MACE-MPA-0 (machine-learned potential) gives HgSnCO (space group R3m) (+3.6% shear strain between [1-100] and [0001]) a lowest ω_opt(Γ) (< 0 if imaginary) of 36.20 cm-1.
PBEsol predicts that MgO2 (space group Pa-3) (+1% biaxial strain in the (110) plane) has a volume per atom of 10 Å3/atom.
PBE predicts that NbW2Si6 (space group C2/m) has a heat of formation of -0.4 eV per atom.
PBE gives tetragonal Ga₃PAs₂ (space group I4̄m2) (with the lattice vectors of In₃PAs₂) a mean nearest-neighbour (NN) spacing of 2.637 Å and an average of the 4 shortest interatomic distances from the Ga site of 2.647 Å.
HSE06@PBE predicts that orthorhombic HfZrO₄ (space group Pmmn) (+0.8% (001) biaxial strain) has a calculated electronic band gap of 6.1 eV.
HSE06 gives tetragonal Nb₄VN₅ (space group I4/mmm) a net magnetic moment μ of 0.2 μ_B/atom.
PBEsol predicts that orthorhombic InBi (space group Pmmn) (remark: without LO-TO splitting) has a highest phonon wavenumber at q = 0 (without LO–TO splitting) of 117 cm-1.
PBEsol gives a sheet of Ta2SiTe2 a mean nearest-neighbour (NN) spacing of 2.629 Å, a thickness t measured between outermost atomic centres of 6.394 Å, a lattice parameter a of 3.667 Å and an average of the 3 shortest interatomic distances from the Te site of 2.823 Å.